## bare C54-TiSi2(001), reaction MoO2Br2 → MoOBr2* + O*, 1.57 nm² cell
RPBE//r2SCAN+rVV10 results
remark: r2SCAN+rVV10 missed its lab check on barriers; a higher saddle may lie on the way; other bonds change too; the slab has a lower form
transition-state energy (relative to the separated reactants): -3.38 eV

## bare tungsten(110), reaction MoCl5 → MoCl4* + Cl* at a full inhibitor layer of 1-hexyne (bound by BuCCH → C6H9* + ½ H2; 5.4 per nm²), less one molecule per cell,, 1.48 nm² cell
r2SCAN+rVV10 results
remark: not checked against measurements; an unconfirmed saddle; other bonds change too; the inhibitors move aside, over an unknown barrier; the top may be a constrained point on the way into the layer
transition-state energy (relative to the separated reactants): -0.87 eV
shift of the transition-state energy by the inhibitor (inhibited less uninhibited surface, each at its best site): 5.89 eV

## methylated silica glass (SiCOH) with three Si atoms per methyl group (simulation cell Si30C10O55H30), reaction Si-CH3 + HCl → Si-Cl + CH4 of one molecule with one Si-CH3 bond, at one 1.84 Å bond picked for a low transition state, with the attacked Si bonded to 3 O and 1 C, and the leaving C to 3 H and 1 Si at angles of 110°, 111° and 112° to the bond
PBE0-D3(BJ) on r2SCAN+rVV10 geometries results
remark: barely checked against measurements; the glass is a bond-switching model; probably about 0.2 eV too low, to judge by coupled cluster on molecules
transition-state energy (relative to the free gas and the empty glass): 1.67 eV
activation barrier (from the molecule's lowest state beside the bond): 2.08 eV

## bare Ru(0001), reaction HfCl4 → HfCl3* + Cl* at a full inhibitor layer of pentanenitrile (bound by BuCN → C5H8N* + ½ H2; 2.5 per nm²), less one molecule per cell,, 1.57 nm² cell
r2SCAN+rVV10 results
remark: not checked against measurements; other bonds change too
transition-state energy (relative to the separated reactants): -3.45 eV
activation barrier (from the adsorbed state): 0.15 eV
shift of the transition-state energy by the inhibitor (inhibited less uninhibited surface, each at its best site): -0.63 eV
reaction energy (from the separated reactants to the adsorbed products): -3.49 eV

## a-SiCN:H with 39 at.% H (modeled as Si36N22C28H54), reaction Si-N + HBr → Si-Br + H-N of one molecule with one Si-N bond, at one 1.79 Å bond picked for a low product, with the attacked Si bonded to 4 N, and the leaving N to 3 Si at angles of 112° and 127° to the bond
r2SCAN on r2SCAN+rVV10 geometries results
remark: barely checked against measurements; the glass is a bond-switching model; probably about 0.2 eV too low, to judge by coupled cluster on molecules
transition-state energy (relative to the free gas and the empty glass): 3.94 eV
activation barrier (from the molecule's lowest state beside the bond): 4.02 eV

## methyl-functionalized amorphous SiO2 (model of SiOCH) with 2.8 Si-CH3/nm² and 1.4 OH/nm², reaction O-[C3H9Si]* + Ru(EtCp)(NC4H4) → O-Ru(NC4H4)* + [C3H9Si]EtCp (Ru(EtCp)(NC4H4) = (ethylcyclopentadienyl)(pyrrolyl)ruthenium) at a full inhibitor layer of (dimethylamino)trimethylsilane (bound by SiMe3(NMe2) + H* → SiC3H9* + C2H7N; 0.7 per nm²), 1.45 nm² cell
ωB97M-V//r2SCAN+rVV10 results
remark: not checked against measurements; a higher saddle may lie on the way; from a constrained structure, not a true saddle; one patch of a glass that a learned potential made; the slab may have a lower form
transition-state energy (relative to the separated reactants): 3.96 eV
activation barrier (from the adsorbed state): 4.74 eV

## non-crystalline Si3N4 with 4.3 surface NH2 and 4.3 surface NH per square nanometer, reaction N-H* + SiH(NMe2)3 → N-Si(NMe2)3* + H2 (SiH(NMe2)3 = tris(dimethylamino)silane), 1.16 nm² cell
HSE06-D3(BJ)//r2SCAN+rVV10 results
remark: r2SCAN+rVV10 missed its lab check on barriers; its edge-sharing tetrahedra may be unusually reactive; one patch of a glass that a learned potential made; the slab has a lower form
transition-state energy (relative to the separated reactants): 0.98 eV

## TiSi2O6 with an amorphous structure, reaction Ti-O + H2O → Ti-OH + H-O of one molecule with one Ti-O bond, mean over 3 typical bonds
r2SCAN on r2SCAN+rVV10 geometries results
remark: barely checked against measurements; a learned potential made the glass; probably about 0.2 eV too low, to judge by coupled cluster on molecules; the search is unsure in glasses with a metal; at some sites the attacked bond doesn't fully break; at some sites a higher saddle may lie on the way
transition-state energy (relative to the free gas and the empty glass): 0.57 eV

## clean TiN (100) facet, reaction Ru(PhEt)(Et-chd) → Ru(PhEt)* + Et-chd* (Ru(PhEt)(Et-chd) = (1-ethyl-1,4-cyclohexadiene)(ethylbenzene)ruthenium) at a full inhibitor layer of trimethoxy(propyl)silane (bound by Si(nPr)(OMe)3 → SiC5H13O2* + CH3O*; 1.7 per nm²), 1.78 nm² cell
rev-vdW-DF2//r2SCAN+rVV10 results
remark: not checked against measurements; from a constrained structure, not a true saddle; its electronic state is in doubt
transition-state energy (relative to the separated reactants): 4.05 eV
activation barrier (from the adsorbed state): 4.65 eV
shift of the transition-state energy by the inhibitor (inhibited less uninhibited surface, each at its best site): 3.66 eV

## bare Cu(111), reaction [C4H9S]* + Ru(EtCp)2 → EtCp* + [C4H9S]Ru(EtCp) (Ru(EtCp)2 = bis(ethylcyclopentadienyl)ruthenium) at a full inhibitor layer of butanethiol (bound by BuSH → C4H9S* + ½ H2; 6.1 per nm²), 1.48 nm² cell
r2SCAN+rVV10 results
remark: not checked against measurements; a surface atom is drawn up, over an unknown barrier; an inhibitor lifts off the surface, over an unknown barrier; includes a rearrangement of the surface; the top may be a constrained point on the way into the layer
transition-state energy (relative to the separated reactants): 4.16 eV

## non-crystalline Al2O3 with 7.2 surface OH groups per square nanometer, reaction MoCl5 → MoCl4* + Cl* at a full inhibitor layer of HCOOH (bound by HCOOH + OH* → CHO2* + H2O; 4.5 per nm²), less one molecule per cell,, 1.11 nm² cell
optB88-vdW//r2SCAN+rVV10 results
remark: not checked against measurements; from a constrained structure, not a true saddle; one patch of a glass that a learned potential made; the slab has a lower form
transition-state energy (relative to the separated reactants): 0.28 eV
activation barrier (from the adsorbed state): 1.84 eV
shift of the transition-state energy by the inhibitor (inhibited less uninhibited surface, each at its best site): 1.86 eV

## amorphous HfO2 with 6.7 OH per nm², reaction Ru(tmm)(CO)3 → Ru(tmm)(CO)2* + CO (Ru(tmm)(CO)3 = tricarbonyl(trimethylenemethane)ruthenium) at a full inhibitor layer of acetylacetone (enol) (bound by Hacac + OH* → C5H7O2* + H2O; 3.3 per nm²), 1.19 nm² cell
optB88-vdW//r2SCAN+rVV10 results
remark: not checked against measurements; from a constrained structure, not a true saddle; one patch of a glass that a learned potential made
transition-state energy (relative to the separated reactants): 3.38 eV
activation barrier (from the adsorbed state): 4.11 eV
shift of the transition-state energy by the inhibitor (inhibited less uninhibited surface, each at its best site): 2.81 eV

## Cu2O(100) with 5.6 bridging OH per nm² (a model of copper's native oxide), reaction [C4H9S]* + HfCl4 → Cl* + [C4H9S]HfCl3 at a full inhibitor layer of butanethiol (bound by BuSH + OH* → C4H9S* + H2O; 5.6 per nm²), 1.43 nm² cell
optB88-vdW//r2SCAN+rVV10 results
remark: not checked against measurements; from a constrained structure, not a true saddle
transition-state energy (relative to the separated reactants): 3.64 eV
activation barrier (from the adsorbed state): 4.08 eV

## bare Co(0001), reaction HfCl4 → HfCl3* + Cl* at a full inhibitor layer of (dimethylamino)trimethylsilane (bound by SiMe3(NMe2) → SiC5H14N* + ½ H2; 2.0 per nm²), less one molecule per cell,, 1.47 nm² cell
optB88-vdW//r2SCAN+rVV10 results
remark: not checked against measurements; from a constrained structure, not a true saddle
transition-state energy (relative to the separated reactants): -2.25 eV
activation barrier (from the adsorbed state): 0.11 eV
shift of the transition-state energy by the inhibitor (inhibited less uninhibited surface, each at its best site): -0.50 eV

## Hf2Si2O5N2 with an amorphous structure, reaction Hf-N + H2O → Hf-OH + H-N of one molecule with one Hf-N bond, mean over 3 typical bonds
PBE0-D3(BJ) on r2SCAN+rVV10 geometries results
remark: barely checked against measurements; a learned potential made the glass; probably about 0.2 eV too low, to judge by coupled cluster on molecules; the search is unsure in glasses with a metal; many such bonds gave no path; at some sites the attacked bond doesn't fully break; at some sites a higher saddle may lie on the way
transition-state energy (relative to the free gas and the empty glass): 0.80 eV

## bare platinum(111), reaction [C2H4O]H* + MoO2Cl2 → [C2H4O]MoO2Cl* + HCl at a full inhibitor layer of ethanol (bound by EtOH → C2H5O* + ½ H2; 4.2 per nm²), less one molecule per cell,, 1.67 nm² cell
r2SCAN+rVV10 results
remark: not checked against measurements; a higher saddle may lie on the way; a lower path may exist; an unconfirmed saddle
transition-state energy (relative to the separated reactants): 0.03 eV
activation barrier (from the adsorbed state): 1.15 eV

## amorphous TiO2 with 4.1 OH per nm², reaction O-H* + MoCl5 → O-MoCl4* + HCl at a full inhibitor layer of aniline (bound by aniline + OH* → C6H6N* + H2O; 2.7 per nm²), less one molecule per cell,, 1.46 nm² cell
r2SCAN+rVV10 results
remark: not checked against measurements; from a constrained structure, not a true saddle; one patch of a glass that a learned potential made; the products lie above the transition state
transition-state energy (relative to the separated reactants): -1.32 eV
shift of the transition-state energy by the inhibitor (inhibited less uninhibited surface, each at its best site): -0.34 eV

## ZrO2 with an amorphous structure, reaction Zr-O + H2 → Zr-H + H-O of one molecule with one Zr-O bond, at one 2.12 Å bond picked as typical, with the attacked Zr bonded to 7 O, and the leaving O to 3 Zr at angles of 107° and 108° to the bond
r2SCAN on r2SCAN+rVV10 geometries results
remark: barely checked against measurements; a learned potential made the glass; other bonds change too; probably about 0.2 eV too low, to judge by coupled cluster on molecules; the search is unsure in glasses with a metal; the attacked bond doesn't fully break
transition-state energy (relative to the free gas and the empty glass): 2.43 eV
activation barrier (from the molecule's lowest state beside the bond): 1.08 eV

## amorphous hydrogenated silicon with 10 at.% hydrogen content (simulated as H12Si108), reaction Si-H + H2O → Si-OH + H2 of one molecule with one Si-H bond, mean over 3 typical bonds
r2SCAN on r2SCAN+rVV10 geometries results
remark: barely checked against measurements; a learned potential made the glass; some cells of the glass have a lower form; probably about 0.2 eV too low, to judge by coupled cluster on molecules
transition-state energy (relative to the free gas and the empty glass): 1.67 eV

## amorphous SiBCN with 8 at.% H (Si28B24N54C8H10 model), reaction B-N + NH3 → B-NH2 + H-N of one molecule with one B-N bond, at one 1.51 Å bond picked for a low product, with the attacked B bonded to 3 N, and the leaving N to 1 B and 2 Si at angles of 96° and 105° to the bond
PBE0-D3(BJ) on r2SCAN+rVV10 geometries results
remark: barely checked against measurements; the glass is a bond-switching model; other bonds change too; this glass's gap and easiest reactions may be those of defects; probably about 0.2 eV too low, to judge by coupled cluster on molecules; the search may have missed a lower form
transition-state energy (relative to the free gas and the empty glass): 6.33 eV
activation barrier (from the molecule's lowest state beside the bond): 6.97 eV

## PSG with a 1:8 P:Si atomic ratio (modeled as Si32P4O74), reaction Si-O + HCl → Si-Cl + H-O of one molecule with one Si-O bond, lowest found in a search over such bonds
rev-vdW-DF2 on r2SCAN+rVV10 geometries results
remark: barely checked against measurements; the glass is a bond-switching model; probably about 0.2 eV too low, to judge by coupled cluster on molecules
transition-state energy (relative to the free gas and the empty glass): 0.62 eV

## disordered RuO2 layer on Ru(0001), with 3.8 OH per nm² (a model of ruthenium's native oxide), reaction HfCl4 → HfCl3* + Cl*, 1.57 nm² cell
RPBE//r2SCAN+rVV10 results
remark: r2SCAN+rVV10 missed its lab check on barriers; from a constrained structure, not a true saddle; its electronic state is in doubt; one patch of a glass that a learned potential made
transition-state energy (relative to the separated reactants): 0.27 eV

## wz-CoO(0001) with 5.7 bridging OH nm⁻², as a model of the native oxide on cobalt, reaction OH* + BuSH → SBu* + H2O (BuSH = butanethiol), 1.40 nm² cell
HSE06-D3(BJ)//r2SCAN+rVV10 results
remark: r2SCAN+rVV10 missed its lab check on barriers
transition-state energy (relative to the separated reactants): -0.94 eV

## Zr2Al2O7 with an amorphous structure, reaction Al-O + NH3 → Al-NH2 + H-O of one molecule with one Al-O bond, at one 1.85 Å bond picked as typical, with the attacked Al bonded to 6 O, and the leaving O to 2 Al and 1 Zr at angles of 111° and 114° to the bond
r2SCAN+rVV10 results
remark: barely checked against measurements; a learned potential made the glass; other bonds change too; probably about 0.2 eV too low, to judge by coupled cluster on molecules; the search is unsure in glasses with a metal; the attacked bond doesn't fully break
transition-state energy (relative to the free gas and the empty glass): 2.53 eV
activation barrier (from the molecule's lowest state beside the bond): 0.28 eV